First-principles data

## C40 TaSi2 [P6222]
LAK results
remark: not checked against measurements
total Fermi surface area, summed over both spins: 15.6 Å⁻²
v_F (Fermi-surface average): 5.60 ×10⁵ m/s
Fermi-level DOS per atom: 0.297 states/(eV atom)

## C49 titanium disilicide
HSE06 results
remark: not checked against measurements
total Fermi surface area, summed over both spins: 13.1 Å⁻²
v_F (Fermi-surface average): 5.96 ×10⁵ m/s
Fermi-level DOS per atom: 0.208 states/(eV atom)